DFT results

Q: What does PBE give for PrRe₄Si₂ [Pnnm, No. 58] (remark: 4f moments left out)?
A: The magnetic moment per atom is 0.0 μB per atom.